First-principles data

Calculations on an equimolar mixed monolayer of CN, F and P chemisorbed on C-terminated 3C-SiC(111) strained by −0.7% with DFT (PBEsol) yield an energy change upon grafting of 0.582 eV per site. With PBE, we obtain for the C-segregated Σ3(112) GB in W a grain boundary energy per unit area of -0.361 J/m2, a segregation energy ΔE_seg for the least favourably bound solute atom of -1.72 eV and a grain boundary expansion of 0.301 Å.